Calculated properties

Crystal	Symmetry	Theory	Formation enthalpy [eV/atom]
C₂₀H₂₀S₂	No. 2	r2SCAN+rVV10	-0.05
Sc₅SnTe₅	No. 12	r2SCAN+rVV10	-1.30
MoNb₅Sb₂	No. 115	r²SCAN	-0.32
EuV2O2F8	P-1	r2SCAN+rVV10	-3.31
Au₃CuGe₄La₂	No. 115	r²SCAN	-0.62
Ca₂PdRhZn	No. 44	r²SCAN	-0.61
N₂Ra₂Sr	No. 164	r2SCAN+rVV10	-0.54
BiRu₂Sc	No. 225	r²SCAN	-0.32